1. Q³ α-cristobalite SiO2(101) surface (4.9 SiOH nm⁻²), band of the rock of CH3 bonded to C (mixed with the rock of CH2 bonded to C and O; the 3rd highest in wavenumber of 3 such; one mode per cell) at the reacting site after the step O-H* + SiMe3(OEt) → O-SiMe2(OEt)* + CH4, cell covering 1.6 square nanometres: r²SCAN+rVV10 (remark: the product may have lower forms) share of the assigned vibration in the band 36 %